Ti4CdAlC2 (space group P-6m2), (11-20) surface, 7.6 Å film / DFT-PBEsol / mean distance to the nearest neighbour 2.228 Å / distance between the film's outermost nuclei 5.976 Å / shortest distance between two atoms 1.965 Å
(110) chalcopyrite copper indium sulfide surface (space group I-42d), film thickness 3.9 Å / DFT-PBEsol / electron affinity 3.9 eV [lab value: CuInS2 (chalcopyrite, I-42d): electron affinity = 4.04 eV]
BaFe2Al9 (space group P6/mmm), neutral Ba self-interstitial, supercell size: 24 atoms / SCAN / density of states within about 0.4 eV of the Fermi level 0.378 states/eV per atom
Pb4SnS4Se (space group I4mm) / PET-MAD-S 1.6 (machine-learned potential) / lowest optical phonon at the zone centre (negative if imaginary) -111.6 cm⁻¹